compound & system & theory & remark & q(E$_F$ = E$_{VBM}$), In$_{0.5}$Ga$_{0.5}$As [e] & stable charge state at the CBM of In$_{0.5}$Ga$_{0.5}$As [e] \\
\hline
As on Ga's site near the interface of Al2O3 on cation-terminated In0.5Ga0.5As(001) & 3.1 Å into the In0.5Ga0.5As from interface 1, the upper cation-terminated (001) face of In0.5Ga0.5As against Al2O3 & HSE06 hybrid DFT & one site in one model; shallow levels aren't counted; the defect moves or rebonds away from this site & 2 & 0.00 \\